Simulation summary

| compound | space group | system | theory | remark | result |
|---|---|---|---|---|---|
| monoclinic ZrO2 | P21/c | Ca on Zr's site next to Cl on O's site, in its lowest form at each charge | r2SCAN | not checked against measurements | V_rel (q = -1, E_F = VBM) 9.9 Å3; ΔV_rel (q = -1, E_F = E_C) 9.7 Å3; change in formation energy per unit tensile biaxial strain in the (001) plane for charge state -1 with the Fermi level at the valence band maximum -392 meV/%; ∂E_form/∂ε for [100] uniaxial loading with free lateral relaxation, tensile strain positive, charge -1, Fermi energy at the VBM -84 meV/% |
| HZO | Pc, monoclinic | C-W pair (CO–WHf), chemically ordered alloy, most stable configuration at every charge state | r2SCAN | not checked against measurements | relaxation volume in charge state 0 0.0 Å3; dE_f/dε for biaxial strain in the (001) plane, tension positive, q = 0 -9 meV/%; slope of defect formation energy vs. axial tensile strain, uniaxial stress in the [100] direction, q = 0 -10 meV/% |
| θ-alumina | C2/m, monoclinic | Si-Si pair (SiAl–SiAl), most stable geometry for each charge state | HSE06 | the pair may not be bound; not checked against measurements | V_rel (q = +2, E_F = VBM) -3.1 Å3; ΔV_rel (q = +2, E_F = E_C) 11.5 Å3; change in formation energy per unit tensile biaxial strain in the (001) plane for charge state +2 with the Fermi level at the valence band maximum 27 meV/%; ∂E_form/∂ε for [100] uniaxial loading with free lateral relaxation, tensile strain positive, charge +2, Fermi energy at the VBM -11 meV/% |
| tetragonal germanium dioxide | - | interstitial Ar (Arᵢ), in the lowest-lying minimum on its diffusion path | PBEsol | not checked against measurements | relaxation volume in charge state 0 21.9 Å3 |
| hexagonal lanthanum oxide | - | Ge-Si pair (GeLa–SiLa), most stable geometry for each charge state | r2SCAN | not checked against measurements | relaxation volume in charge state 0 -7.8 Å3; dE_f/dε for biaxial strain in the (001) plane, tension positive, q = 0 368 meV/%; strain derivative of the defect formation energy for uniaxial stress along [100] (tensile strain positive), charge state 0, minimum over defect orientations 40 meV/%; strain sensitivity of the defect formation energy under [100] uniaxial tensile stress, signed maximum over orientations (q = 0) 86 meV/% |
| diamond cubic silicon | - | Ga-Te pair (GaSi–TeSi), most stable geometry for each charge state | r2SCAN | - | relaxation volume in charge state 0 14.3 Å3; dE_f/dε for biaxial strain in the (001) plane, tension positive, q = 0 -109 meV/%; strain derivative of the defect formation energy for uniaxial stress along [110] (tensile strain positive), charge state 0, minimum over defect orientations -66 meV/%; strain sensitivity of the defect formation energy under [110] uniaxial tensile stress, signed maximum over orientations (q = 0) -37 meV/% |
| wurtzite gallium nitride | P6₃mc, hexagonal | As-Cd pair (AsN–CdGa), most stable geometry for each charge state | HSE06 | not checked against measurements | V_rel (q = +1, E_F = VBM) 23.4 Å3; ΔV_rel (q = +1, E_F = E_C) 29.5 Å3; change in formation energy per unit tensile biaxial strain in the (001) plane for charge state +1 with the Fermi level at the valence band maximum -662 meV/%; ∂E_form/∂ε for [100] uniaxial loading with free lateral relaxation, tensile strain positive, charge +1, Fermi energy at the VBM -225 meV/% |
| monoclinic hafnium oxide | - | La-H pair (La_Hf–Hᵢ), most stable geometry for each charge state | r2SCAN | not checked against measurements | V_rel (q = -2, E_F = VBM) 17.0 Å3; ΔV_rel (q = -2, E_F = E_C) 15.2 Å3; change in formation energy per unit tensile biaxial strain in the (001) plane for charge state -2 with the Fermi level at the valence band maximum -255 meV/%; ∂E_form/∂ε for [100] uniaxial loading with free lateral relaxation, tensile strain positive, charge -2, Fermi energy at the VBM -133 meV/% |
| 4H-silicon carbide | - | defect pair of a Si antisite on the C site and a vanadium atom occupying a Si lattice site, most stable geometry for each charge state | HSE06 | not checked against measurements | V_rel (q = -1, E_F = VBM) 18.2 Å3; ΔV_rel (q = -1, E_F = E_C) 17.8 Å3; change in formation energy per unit tensile biaxial strain in the (001) plane for charge state -1 with the Fermi level at the valence band maximum -551 meV/%; ∂E_form/∂ε for [100] uniaxial loading with free lateral relaxation, tensile strain positive, charge -1, Fermi energy at the VBM -218 meV/% |
| rhombohedral perovskite lanthanum aluminate | - | interstitial Fe (Feᵢ), in the lowest-lying minimum on its diffusion path | HSE06 | rough, as the host's stress is far from linear; a rival form or path lies close; not checked against measurements | V_rel (q = +3, E_F = VBM) 20.1 Å3; ΔV_rel (q = +3, E_F = E_C) 15.7 Å3 |
| α-quartz silica | P3₂21, trigonal | B-N pair (BSi–NO), most stable geometry for each charge state | r2SCAN | the spin is unsure; not checked against measurements | relaxation volume in charge state 0 -7.3 Å3 |
| wurtzite zinc oxide | - | Ag-S pair (AgZn–SO), most stable geometry for each charge state | HSE06 | not checked against measurements | V_rel (q = -1, E_F = VBM) 17.4 Å3; ΔV_rel (q = -1, E_F = E_C) 14.8 Å3; change in formation energy per unit tensile biaxial strain in the (001) plane for charge state -1 with the Fermi level at the valence band maximum -153 meV/%; lowest slope of formation energy vs. tensile strain among defect orientations, uniaxial stress along [100], charge -1, Fermi level at the valence band maximum -52 meV/%; maximum strain derivative of the defect formation energy over orientations, uniaxial tension along [100], charge state -1, Fermi level at the VBM -39 meV/% |
| zinc-blende GaAs | F-43m | Sn on Ga's site next to a vacancy of Ga, in its lowest form at each charge | r2SCAN | - | relaxation volume in charge state 0 -3.3 Å3; lowest (most negative or least positive) strain derivative of the formation energy among defect orientations, (001) biaxial tension, q = 0 8 meV/%; max. slope of formation energy vs. (001) biaxial tensile strain across orientational variants of the defect, charge 0 35 meV/%; strain derivative of the defect formation energy for uniaxial stress along [110] (tensile strain positive), charge state 0, minimum over defect orientations -14 meV/%; strain sensitivity of the defect formation energy under [110] uniaxial tensile stress, signed maximum over orientations (q = 0) 34 meV/% |
| magnesium oxide | Fm3̄m, cubic | F-Ti pair (FO–TiMg), most stable geometry for each charge state | HSE06 | the pair may not be bound; not checked against measurements | V_rel (q = +2, E_F = VBM) 6.1 Å3; ΔV_rel (q = +2, E_F = E_C) 26.7 Å3 |
| β-Ga2O3 | C2/m | Fe on Ga's site next to Li on Ga's site, in its lowest form at each charge | r2SCAN | not checked against measurements | V_rel (q = -1, E_F = VBM) 0.2 Å3; ΔV_rel (q = -1, E_F = E_C) -7.1 Å3 |
| cubic boron arsenide | F4̄3m, cubic | Be-vacancy pair (BeB–VAs), most stable geometry for each charge state | r2SCAN | not checked against measurements | relaxation volume in charge state 0 -2.0 Å3; dE_f/dε for biaxial strain in the (001) plane, tension positive, q = 0 27 meV/%; strain derivative of the defect formation energy for uniaxial stress along [110] (tensile strain positive), charge state 0, minimum over defect orientations -12 meV/%; strain sensitivity of the defect formation energy under [110] uniaxial tensile stress, signed maximum over orientations (q = 0) 39 meV/% |
| diamond-cubic germanium | - | substitutional Os dopant (OsGe), most stable geometry for each charge state | HSE06 | - | V_rel (q = -1, E_F = VBM) -1.7 Å3; ΔV_rel (q = -1, E_F = E_C) -9.8 Å3; lowest (most negative or least positive) strain derivative of the formation energy among defect orientations, (001) biaxial tension, charge state -1, Fermi level at the valence band maximum -20 meV/%; max. slope of formation energy vs. (001) biaxial tensile strain across orientational variants of the defect, q = -1, E_F = VBM 25 meV/%; lowest slope of formation energy vs. tensile strain among defect orientations, uniaxial stress along [110], charge -1, Fermi level at the valence band maximum -42 meV/%; maximum strain derivative of the defect formation energy over orientations, uniaxial tension along [110], charge state -1, Fermi level at the VBM 22 meV/% |
| 3C-gallium phosphide | - | Be atom occupying a Ga lattice site (BeGa), most stable geometry for each charge state | HSE06 | not checked against measurements | V_rel (q = -1, E_F = VBM) -11.9 Å3; ΔV_rel (q = -1, E_F = E_C) -8.6 Å3; change in formation energy per unit tensile biaxial strain in the (001) plane for charge state -1 with the Fermi level at the valence band maximum 74 meV/%; ∂E_form/∂ε for [110] uniaxial loading with free lateral relaxation, tensile strain positive, charge -1, Fermi energy at the VBM 36 meV/% |
| boron nitride | F4̄3m, cubic | C-Mg pair (CN–MgB), most stable geometry for each charge state | DD-r2SCAN | not checked against measurements | relaxation volume in charge state 0 10.8 Å3; dE_f/dε for biaxial strain in the (001) plane, tension positive, q = 0 -434 meV/%; strain derivative of the defect formation energy for uniaxial stress along [110] (tensile strain positive), charge state 0, minimum over defect orientations -252 meV/%; strain sensitivity of the defect formation energy under [110] uniaxial tensile stress, signed maximum over orientations (q = 0) -186 meV/% |
| diamond (carbon) | - | Al-Al pair (AlC–AlC), most stable geometry for each charge state | HSE06 | - | relaxation volume in charge state 0 16.2 Å3; dE_f/dε for biaxial strain in the (001) plane, tension positive, q = 0 -838 meV/%; strain derivative of the defect formation energy for uniaxial stress along [110] (tensile strain positive), charge state 0, minimum over defect orientations -558 meV/%; strain sensitivity of the defect formation energy under [110] uniaxial tensile stress, signed maximum over orientations (q = 0) -272 meV/% |
| zinc-blende InP | F-43m | Mn on In's site, in its lowest form at each charge | HSE06 | - | V_rel (q = -1, E_F = VBM) -5.9 Å3; ΔV_rel (q = -1, E_F = E_C) -20.1 Å3; change in formation energy per unit tensile biaxial strain in the (001) plane for charge state -1 with the Fermi level at the valence band maximum 24 meV/%; ∂E_form/∂ε for [110] uniaxial loading with free lateral relaxation, tensile strain positive, charge -1, Fermi energy at the VBM 12 meV/% |
| tetragonal rutile tin dioxide | - | Ni atom occupying a Sn lattice site (NiSn), most stable geometry for each charge state | r2SCAN | the spin is unsure; not checked against measurements | V_rel (q = -1, E_F = VBM) -4.2 Å3; ΔV_rel (q = -1, E_F = E_C) -12.7 Å3 |